Au<sub>3</sub>InSbBi (P2<sub>1</sub>/m) was studied in rMS-RPBEl, where its DOS near E<sub>F</sub> (about ±0.4 eV) equals 0.382 states/eV per atom.

Mn<sub>2</sub>Au<sub>5</sub> (C2/m) (spin polarization neglected) was studied in DFT (r2SCAN), where its DOS near E<sub>F</sub> (about ±0.4 eV) equals 0.983 states/eV per atom and its energy difference ΔE with respect to the ferromagnetically initialised state equals 2591 meV per Mn atom.

Ag<sub>2</sub>As<sub>2</sub>S<sub>7</sub> (C2/m) was studied in SCAN+rVV10, where its DOS near E<sub>F</sub> (about ±0.4 eV) equals 0.566 states/eV per atom.

Zr<sub>2</sub>TiV<sub>6</sub>Mn<sub>3</sub> (Immm) was studied in DFT (r2SCAN), where its DOS near E<sub>F</sub> (about ±0.4 eV) equals 0.990 states/eV per atom.

TaNbN<sub>2</sub> (P-3m1) was studied in WC, where its DOS near E<sub>F</sub> (about ±0.4 eV) equals 0.280 states/eV per atom.

Within MS1, TaW<sub>2</sub>Mo<sub>5</sub> (P4<sub>2</sub>/mmc) is found to have a DOS near E<sub>F</sub> (about ±0.4 eV) of 0.459 states/eV per atom and an energy relative to the ordered I4/mmm structure of 0.901 meV per atom.

Au3Ag4Cu2Sn3 (P3m1) was studied in hybrid DFT (HSE06), where its DOS near E<sub>F</sub> (about ±0.4 eV) equals 0.254 states/eV per atom.

Ge<sub>3</sub>Sn<sub>4</sub>C<sub>5</sub> (P3m1) was studied in hybrid DFT (HSE06), where its DOS near E<sub>F</sub> (about ±0.4 eV) equals 0.197 states/eV per atom.

Au6Sn5 (C2/c) was studied in DFT-PBEsol, where its DOS near E<sub>F</sub> (about ±0.4 eV) equals 0.373 states/eV per atom.

Within DFT (r2SCAN), BaSrMg5Au5 (Pmmm) is found to have a DOS near E<sub>F</sub> (about ±0.4 eV) of 0.432 states/eV per atom.

Pd<sub>12</sub>AuSn<sub>3</sub> (P4/mmm) was studied in DFT-PBEsol (remark: doubtful: the average over energy may be far from the value at the Fermi level itself, and can even change the other way), where its DOS near E<sub>F</sub> (about ±0.4 eV) equals 0.730 states/eV per atom.

Within hybrid DFT (HSE06), Fe<sub>5</sub>Ni<sub>6</sub>Ge (C2/m) is found to have a DOS near E<sub>F</sub> (about ±0.4 eV) of 0.276 states/eV per atom, a spin polarization around the Fermi energy of -22.57 % and a largest local magnetic moment (spin contribution) of 3.368 μB.

Within DFT (r2SCAN), Ni9Al2Si (P4/mmm) (at 4.5 GPa) is found to have a DOS near E<sub>F</sub> (about ±0.4 eV) of 0.872 states/eV per atom.

Within HSE12s+SOC, BaAuZn (Cmcm) is found to have a DOS near E<sub>F</sub> (about ±0.4 eV) of 0.540 states/eV per atom.

Within r2SCAN+rVV10, HfZr<sub>4</sub>Se<sub>5</sub>Te<sub>5</sub> (P3m1) (uniaxial strain ∥ [1-100]: +3%) is found to have a DOS near E<sub>F</sub> (about ±0.4 eV) of 0.218 states/eV per atom, a strain energy of 6.484 meV per atom and a stress along the uniaxial loading direction (positive for tension) of 2.546 GPa.

Within SCAN, HfZrN<sub>2</sub> (C2/m) is found to have a DOS near E<sub>F</sub> (about ±0.4 eV) of 0.304 states/eV per atom.

CrPt5P (P4/mmm) (spins alternating (001) planes) was studied in DFT (r2SCAN), where its DOS near E<sub>F</sub> (about ±0.4 eV) equals 0.718 states/eV per atom, its largest local magnetic moment (spin contribution) equals 3.438 μB and its energy relative to the FM-initialized state equals 38.67 meV per Cr atom.

Within HSE06+D3(BJ), C<sub>8</sub>H<sub>6</sub>N<sub>2</sub>O<sub>2</sub>Te<sub>4</sub> (P-1) (-1.5% equibiaxial strain in (010)) is found to have a DOS near E<sub>F</sub> (about ±0.4 eV) of 0.068 states/eV per atom.

PbSi<sub>5</sub>C<sub>3</sub>Ge<sub>3</sub> (P3m1) was studied in DFT-PBEsol, where its DOS near E<sub>F</sub> (about ±0.4 eV) equals 0.265 states/eV per atom.

Within PBEsol+SOC, UPt<sub>2</sub>Ge<sub>2</sub> (I4/mmm) is found to have a DOS near E<sub>F</sub> (about ±0.4 eV) of 1.473 states/eV per atom, a largest local magnetic moment (spin contribution) of 1.851 μB and a maximum magnitude of the site-projected orbital moment of 2.637 μB.

V<sub>6</sub>AlSn (R-3) was studied in r2SCAN+D3(BJ)-ATM, where its DOS near E<sub>F</sub> (about ±0.4 eV) equals 1.302 states/eV per atom.

Within DFT (LDA), CoPtSe<sub>4</sub> (C2/m) is found to have a DOS near E<sub>F</sub> (about ±0.4 eV) of 0.466 states/eV per atom.

Within vdW-DF2, NbSn<sub>3</sub>S<sub>2</sub>Se<sub>6</sub> (P2/m) (uniaxial strain ∥ [001]: -1.5%) is found to have a DOS near E<sub>F</sub> (about ±0.4 eV) of 0.277 states/eV per atom.

Within AM05, In2Rh (I4/mcm) is found to have a DOS near E<sub>F</sub> (about ±0.4 eV) of 0.507 states/eV per atom.

Mn2YC2 (No. 139) (spins antiparallel between neighbouring (110) planes) was studied in DFT-PBEsol, where its DOS near E<sub>F</sub> (about ±0.4 eV) equals 0.895 states/eV per atom, its largest local magnetic moment (spin contribution) equals 0.000 μB and its energy difference ΔE with respect to the ferromagnetically initialised state equals 11.57 meV per Mn atom.

C12H12Cl4AuN2 (P-1, #2) was studied in DFT (LDA) (remark: doubtful: a missing or small moment may come from starting with too little spin, or none), where its DOS near E<sub>F</sub> (about ±0.4 eV) equals 0.134 states/eV per atom.

Within BEEF-vdW, TaV<sub>3</sub>Ir<sub>2</sub>Co<sub>4</sub> (Pmn2<sub>1</sub>) is found to have a DOS near E<sub>F</sub> (about ±0.4 eV) of 0.990 states/eV per atom.

Within r2SCAN+SOC, Sc<sub>8</sub>AsP<sub>3</sub>Sb<sub>4</sub> (I4/mmm) is found to have a DOS near E<sub>F</sub> (about ±0.4 eV) of 0.132 states/eV per atom.

Within WC, Ni<sub>5</sub>AgIn<sub>9</sub> (P31m) is found to have a DOS near E<sub>F</sub> (about ±0.4 eV) of 0.315 states/eV per atom.

Within DFT (r2SCAN), Sb2CrO2S3 (I4/mmm) (spins alternating (001) planes) is found to have a DOS near E<sub>F</sub> (about ±0.4 eV) of 0.386 states/eV per atom and a largest local magnetic moment (spin contribution) of 3.031 μB.

MnPt<sub>2</sub>Pd<sub>8</sub> (C2/m) (spin polarization neglected) was studied in N12, where its DOS near E<sub>F</sub> (about ±0.4 eV) equals 1.692 states/eV per atom.

Within hybrid DFT (HSE06), MoP<sub>2</sub> (Pa-3) is found to have a DOS near E<sub>F</sub> (about ±0.4 eV) of 0.513 states/eV per atom, a spin polarization around the Fermi energy of 39.33 % and a largest local magnetic moment (spin contribution) of 2.095 μB.